Simulation summary

| formula | case | method | remark | result |
|---|---|---|---|---|
| Ni in place of one Si atom in the top plane of the Si-terminated NbSi2(10-12) surface | Ni relaxes off the site | BEEF-vdW on rescaled rev-vdW-DF2 geometries | the same calculation in rev-vdW-DF2 missed its lab check on pure metals | substitution energy (Ni taken from ferromagnetic solid Ni, Si returned to solid Si) 1.18 eV; segregation energy (from the like site 4.1 Å deep, negative if this site is favored) -0.13 eV |
| single Ga_Al defect 4.0 Å beneath the Al-terminated Al$_{3}$Ti(110) surface | - | RPBE on rescaled rev-vdW-DF2 geometries | the same calculation in rev-vdW-DF2 missed its lab check on pure metals | substitution energy (Ga taken from gaseous GaH3 minus 3/2 H2, Al returned to solid Al) -1.19 eV |